amorphous In-Ga oxide (In:Ga = 3:1), In atom (bonded to 6 O at 2.11 to 2.32 Å), defect-free, quenched sample 4 by DFT (r2SCAN) (remark: such values missed their lab check, which had only other elements; a learned potential made the glass) => nuclear quadrupole interaction constant C_Q(¹¹⁵In) 114 MHz, quadrupole asymmetry parameter η 0.10
a-InZnO (In:Zn = 5:1), In atom (bonded to 6 O; 3.17 Å from the defect) at interstitial H (charge -1; as a hydroxyl; nearest metals In at 2.6 Å, In at 2.7 Å, In at 2.8 Å, In at 2.9 Å and In at 2.9 Å) by HSE06 on r²SCAN geometries (remark: such values missed their lab check, which had only other elements; a learned potential made the glass; it may ionize in a larger cell; metals trap two of the electrons, and in HSE06 such forms are almost never as stable as charge +1; includes a lasting rearrangement of the glass) => nuclear quadrupole interaction constant C_Q(¹¹⁵In) -251 MHz
amorphous In-Ga-Zn-O (In:Ga:Zn = 2:1:2), In atom (bonded to 6 O; 3.37 Å from the defect) at an O vacancy holding one H (charge +1; as H on metal; the missing O was bonded to 1 In and 2 Ga; nearest metals Ga at 2.1 Å, Ga at 2.4 Å, In at 2.7 Å, Zn at 3.2 Å and Zn at 3.2 Å) by LAK on r²SCAN geometries (remark: such values missed their lab check, which had only other elements; a learned potential made the glass) => nuclear quadrupole interaction constant C_Q(¹¹⁵In) -220 MHz
low-density amorphous InGaZnO4 (4.75 g/cm³), In atom (bonded to 5 O at 2.11 to 2.20 Å), quenched, defect-free, sample ID 3 by DFT (r2SCAN) (remark: such values missed their lab check, which had only other elements; a learned potential made the glass) => nuclear quadrupole interaction constant C_Q(¹¹⁵In) 290 MHz, quadrupole asymmetry parameter η 0.64
amorphous In-Ga-Zn-O (In:Ga:Zn = 4:2:3), In atom (bonded to 5 O; to 6 O without the defect; 2.47 Å from the defect) at an O vacancy holding two H (charge +2; as one H on metal and a hydroxyl; the missing O was bonded to 3 In; nearest metals In at 2.1 Å, In at 2.5 Å, Zn at 2.8 Å, In at 2.9 Å and Zn at 3.4 Å) by DFT (r2SCAN) (remark: such values missed their lab check, which had only other elements; a learned potential made the glass) => nuclear quadrupole interaction constant C_Q(¹¹⁵In) 272 MHz, quadrupole asymmetry parameter η 0.57
a-InZnO (In:Zn = 1:1), In atom (neighbours O at 2.00, 2.13, 2.25 and 2.32 Å; H at 1.80 and 2.36 Å; nearest metal Zn at 2.96 Å; 1.8 Å from the defect) at an O vacancy holding two H (charge 0; as two H on metals; the missing O was bonded to 4 In; nearest metals In at 2.1 Å, In at 2.2 Å, In at 2.2 Å, In at 2.3 Å and Zn at 3.5 Å) by LAK on r²SCAN geometries (remark: such values missed their lab check, which had only other elements; a learned potential made the glass) => nuclear quadrupole interaction constant C_Q(¹¹⁵In) -393 MHz, quadrupole asymmetry parameter η 0.37
a-InZnO (In:Zn = 1:2), In atom (neighbours O at 2.05, 2.11, 2.15, 2.17 and 2.21 Å; nearest metal Zn at 2.99 Å; 2.37 Å from the defect) at an O vacancy (charge +2; the missing O was bonded to 3 In and 2 Zn; nearest metals Zn at 2.2 Å, In at 2.4 Å, In at 2.4 Å, Zn at 2.4 Å and In at 2.6 Å) by HSE06 on r²SCAN geometries (remark: such values missed their lab check, which had only other elements; a learned potential made the glass; the sign means little, as η is near 1) => nuclear quadrupole interaction constant C_Q(¹¹⁵In) 242 MHz, quadrupole asymmetry parameter η 1
amorphous In-Ga-Zn-O (In:Ga:Zn = 1:2:1), In atom (bonded to 6 O at 2.14 to 2.41 Å), quenched, defect-free, sample ID 2 by DFT (r2SCAN) (remark: such values missed their lab check, which had only other elements; a learned potential made the glass) => nuclear quadrupole interaction constant C_Q(¹¹⁵In) 212 MHz, quadrupole asymmetry parameter η 0.62
amorphous In2O3, In atom (bonded to 6 O at 2.06 to 2.57 Å), defect-free, quenched sample 3 by HSE06 on r²SCAN geometries (remark: such values missed their lab check, which had only other elements; a learned potential made the glass) => nuclear quadrupole interaction constant C_Q(¹¹⁵In) -297 MHz
amorphous In-Ga-Zn oxide (In:Ga:Zn = 3:1:1), In atom (bonded to 5 O; 3.97 Å from the defect) at an O vacancy holding one H (charge -1; as H on metal; the missing O was bonded to 3 In and 1 Ga; nearest metals Ga at 1.4 Å, In at 2.0 Å, In at 2.5 Å, In at 3.6 Å and Ga at 3.9 Å) by DFT (r2SCAN) (remark: such values missed their lab check, which had only other elements; a learned potential made the glass; metals trap two of the electrons, and in HSE06 such forms are almost never as stable as charge +1) => nuclear quadrupole interaction constant C_Q(¹¹⁵In) 153 MHz, quadrupole asymmetry parameter η 0.08
amorphous In-Ga-Zn-O (In:Ga:Zn = 4:1:1), In atom (bonded to 6 O; 3.84 Å from the defect) at an O vacancy holding one H (charge -1; as H on metal; the missing O was bonded to 3 In and 1 Zn; nearest metals Zn at 1.6 Å, In at 2.1 Å, In at 2.2 Å, In at 3.6 Å and In at 3.7 Å) by HSE06 on r²SCAN geometries (remark: such values missed their lab check, which had only other elements; a learned potential made the glass; it may ionize in a larger cell; metals trap two of the electrons, and in HSE06 such forms are almost never as stable as charge +1; includes a lasting rearrangement of the glass) => nuclear quadrupole interaction constant C_Q(¹¹⁵In) 143 MHz
amorphous In-Ga-Zn oxide (In:Ga:Zn = 2:2:1), In atom (with a share of the trapped electrons; neighbours O at 2.11, 2.14 and 2.15 Å; nearest metal Zn at 2.52 Å; 3.75 Å from the defect) at interstitial H (charge -1; as a hydroxyl; nearest metals Ga at 2.7 Å, Zn at 2.7 Å, In at 2.9 Å, In at 2.9 Å and In at 3.1 Å) by DFT (r2SCAN) (remark: such values missed their lab check, which had only other elements; a learned potential made the glass; metals trap two of the electrons, and in HSE06 such forms are almost never as stable as charge +1) => nuclear quadrupole interaction constant C_Q(¹¹⁵In) 303 MHz, quadrupole asymmetry parameter η 0.45
amorphous In-Ga-Zn oxide (In:Ga:Zn = 3:1:2), In atom (bonded to 5 O; 3.98 Å from the defect) at interstitial H (charge -1; as H on metal; nearest metals Zn at 1.8 Å, In at 1.9 Å, Zn at 2.5 Å, In at 2.7 Å and Ga at 3.3 Å) by LAK on r²SCAN geometries (remark: such values missed their lab check, which had only other elements; a learned potential made the glass; usually not the lowest form at this charge; includes a lasting rearrangement of the glass) => nuclear quadrupole interaction constant C_Q(¹¹⁵In) 179 MHz
amorphous In-Ga-Zn-O (In:Ga:Zn = 2:1:1), In atom (bonded to 6 O; 3.80 Å from the defect) at an O vacancy holding one H (charge +1; as H on metal; the missing O was bonded to 2 In and 2 Zn; nearest metals Zn at 2.0 Å, In at 2.2 Å, In at 2.2 Å, Zn at 2.5 Å and Zn at 3.5 Å) by LAK on r²SCAN geometries (remark: such values missed their lab check, which had only other elements; a learned potential made the glass) => nuclear quadrupole interaction constant C_Q(¹¹⁵In) -91 MHz
amorphous In-Ga oxide (In:Ga = 1:1), In atom (bonded to 7 O at 2.05 to 2.42 Å), defect-free, quenched sample 1 by DFT (r2SCAN) (remark: such values missed their lab check, which had only other elements; a learned potential made the glass) => nuclear quadrupole interaction constant C_Q(¹¹⁵In) -318 MHz, quadrupole asymmetry parameter η 0.11
a-InGaO (In:Ga = 2:1), In atom (bonded to 4 O and 1 H; to 5 O without the defect; 1.92 Å from the defect) at interstitial H (charge -1; as H on metal; nearest metals In at 1.9 Å, In at 1.9 Å, In at 2.8 Å, In at 3.0 Å and In at 3.3 Å) by LAK on r²SCAN geometries (remark: such values missed their lab check, which had only other elements; a learned potential made the glass; usually not the lowest form at this charge; includes a lasting rearrangement of the glass) => nuclear quadrupole interaction constant C_Q(¹¹⁵In) -141 MHz
amorphous In-Ga-Zn-O (In:Ga:Zn = 5:1:6), In atom (bonded to 7 O; 3.91 Å from the defect) at an O vacancy holding one H (charge +1; as H on metal; the missing O was bonded to 1 In and 3 Zn; nearest metals Zn at 1.8 Å, In at 2.1 Å, Zn at 2.4 Å, Zn at 2.4 Å and In at 3.6 Å) by HSE06 on r²SCAN geometries (remark: such values missed their lab check, which had only other elements; a learned potential made the glass) => nuclear quadrupole interaction constant C_Q(¹¹⁵In) 220 MHz
amorphous In-Ga-Zn-O (In:Ga:Zn = 1:1:2), In atom (bonded to 5 O at 2.09 to 2.16 Å), quenched, defect-free, sample ID 4 by r²SCAN with semicore states (remark: such values missed their lab check, which had only other elements; a learned potential made the glass) => nuclear quadrupole interaction constant C_Q(¹¹⁵In) 330 MHz
a-InZnO (In:Zn = 1:5), In atom (bonded to 5 O; 2.88 Å from the defect) at an O vacancy holding one H (charge +1; as H on metal; the missing O was bonded to 3 In; nearest metals In at 2.1 Å, In at 2.2 Å, In at 2.9 Å, In at 3.5 Å and Zn at 3.6 Å) by LAK on r²SCAN geometries (remark: such values missed their lab check, which had only other elements; a learned potential made the glass) => nuclear quadrupole interaction constant C_Q(¹¹⁵In) 267 MHz
amorphous In-Ga-Zn oxide (In:Ga:Zn = 10:1:1), In atom (bonded to 6 O at 2.07 to 2.58 Å), defect-free, quenched sample 3 by HSE06 on r²SCAN geometries (remark: such values missed their lab check, which had only other elements; a learned potential made the glass) => nuclear quadrupole interaction constant C_Q(¹¹⁵In) 199 MHz